Calculated properties

## BaFe2O4 (Cmc21, #36)
r²SCAN results
ΔHf: -2.18 eV per atom

## La4Y2OsPb2 (Immm, #71)
r²SCAN results
ΔHf: -0.45 eV per atom

## BaS2 (C2/c, #15)
GGA-PBE results
ΔHf: -1.46 eV per atom

## ZrNbB4 (P6/mmm, #191)
r²SCAN results
ΔHf: -0.91 eV per atom

## BaSr2SnSe4 (Cm)
r²SCAN results
ΔHf: -1.89 eV per atom

## CaMo2O4 (Fd-3m)
r²SCAN+U results
ΔHf: -2.35 eV per atom

## Cs2NaVCl6 (Fm-3m, #225)
r²SCAN+U+rVV10 results
ΔHf: -2.02 eV per atom

## RbCuMn3S4 (Cmme, #67)
r²SCAN results
ΔHf: -1.03 eV per atom

## CsH (Cmcm, #63)
r²SCAN+rVV10 results
ΔHf: -0.28 eV per atom
measured: CsH (Fm-3m): formation enthalpy -11.92 kcal/mol (298 K, reaction calorimetry with HCl)

## Y2MgB4O10 (P21/c, #14)
r²SCAN results
ΔHf: -3.12 eV per atom

## Ti3Si (Pm-3n, #223)
GGA-PBE results
ΔHf: -0.45 eV per atom

## Ca2IrAlP2 (Ibam, #72)
vdW-DF3-opt2 results
ΔHf: -0.78 eV per atom

## RbKO (R-3m, #166)
vdW-DF3-opt2 results
ΔHf: -1.15 eV per atom

## Y3Ni2Ge3Si (Cm, #8)
r²SCAN results
ΔHf: -0.83 eV per atom

## K2TlInTe4 (I-42m, #121)
r²SCAN+rVV10 results
ΔHf: -0.77 eV per atom

## Sc7Cu2Te2 (Imm2, #44)
r²SCAN results
ΔHf: -0.59 eV per atom

## Ba2SnTcO6 (P4/mmm, #123)
r²SCAN results
ΔHf: -2.43 eV per atom

## CsCdI3 (C2/m)
HSE06 results
ΔHf: -1.13 eV per atom

## TaRuAs (F-43m)
GGA-PBE results
ΔHf: -0.41 eV per atom

## Sc2Cu2In (P4/mbm)
r²SCAN results
ΔHf: -0.42 eV per atom

## LaICl (C2/m)
r²SCAN results
ΔHf: -2.03 eV per atom

## CsLaCl3 (Pm-3m)
r²SCAN results
ΔHf: -2.28 eV per atom

## Cu2GaAlS4 (I-4, #82)
r²SCAN results
ΔHf: -0.84 eV per atom

## Y3PbB (Pm-3m, #221)
r²SCAN results
ΔHf: -0.56 eV per atom

## Cs2GeIF5 (P-6)
r²SCAN results
ΔHf: -2.60 eV per atom

## Sn6As2Te3 (R-3m)
rev-vdW-DF2 results
ΔHf: -0.19 eV per atom

## Mn4Pt4B (P4/mmm)
r²SCAN results
ΔHf: -0.47 eV per atom

## ZrOsSi (P-62m, #189)
r²SCAN results
ΔHf: -0.90 eV per atom

## KZnSb (P-6m2, #187)
r²SCAN results
ΔHf: -0.51 eV per atom

## La2TeF4 (R-3m, #166)
r²SCAN+rVV10 results
ΔHf: -3.95 eV per atom

## KCo2F6 (F-43m, #216)
r²SCAN+U results
ΔHf: -2.45 eV per atom

## Li7Ga2 (P-3m1)
GGA-PBE results
ΔHf: -0.20 eV per atom